Calculated properties

Q: What does r²SCAN, with a core hole give for LaCoSi2 (space group Cmcm) (element: Co)?
A: The mean Co 2p3/2 binding energy with a core hole is 777.83 eV and the range of the Co 2p3/2 binding energies over the sites is 0.00 eV.